the reaction HCOOH* → HCO* + OH* on Rh(111) precovered with 1.3 (Cp) per nm², 1.57 nm² cell
functional: optB88-vdW//rev-vdW-DF2
remark: the same calculation in rev-vdW-DF2 missed its lab check on clean surfaces' barriers
reaction barrier measured from the adsorbed reactant: 0.26 eV
reverse activation barrier from the separately adsorbed products: 0.43 eV

reaction Ir(hfac)(CO)2* → Ir(CO)2* + hfac* on Ir(211) precovered with 2.2 B per nm², 1.82 nm² cell, hfac: hexafluoroacetylacetonate
functional: optB88-vdW//rev-vdW-DF2
remark: the same calculation in rev-vdW-DF2 missed its lab check on clean surfaces' barriers; DFT didn't follow the whole path
reaction barrier measured from the adsorbed reactant: 0.92 eV
saddle-point energy with respect to the gaseous reactant: -2.49 eV

reaction Al(CH3CH(CH2)CH3)2(MeCp)* → Al(CH3CH(CH2)CH3)2* + (MeCp)* on Al-terminated D023-ZrAl3(110)
functional: r²SCAN+rVV10//rev-vdW-DF2
remark: the same calculation in rev-vdW-DF2 missed its lab check
reaction barrier measured from the adsorbed reactant: 0.29 eV
saddle-point energy with respect to the gaseous reactant: -1.06 eV

*Al(CH3CH(CH2)CH3)2(Me-amd) → *Al(CH3CH(CH2)CH3)2 + *Me-amd over RuAl(110) (Al/Ru-terminated), Me-amd: N,N'-dimethylacetamidinate
functional: r²SCAN+rVV10//rev-vdW-DF2
remark: the same calculation in rev-vdW-DF2 missed its lab check; the slab's lower magnetic state isn't used
reaction barrier measured from the adsorbed reactant: 0.63 eV
saddle-point energy with respect to the gaseous reactant: -2.48 eV